Simulation summary

NbN in Fm-3m by GGA-PBEsol → density of states within about 0.2 eV of the Fermi level 0.478 states/eV per atom
Sn4SiC3 in Pmm2, at 1.5 GPa by DFT-LDA → density of states within about 0.2 eV of the Fermi level 0.351 states/eV per atom
zirconium nitride in P63/mmc, no. 194 by LDA+SOC → density of states within about 0.2 eV of the Fermi level 0.376 states/eV per atom, mean Fermi velocity 4.602 10⁵ m/s
Sr2HfMnO6 in P4/mmm, no. 123 by GGA-PBEsol (remark: not the ground state; doubtful) → density of states within about 0.2 eV of the Fermi level 0.211 states/eV per atom, spin polarisation near the Fermi level 76.68 %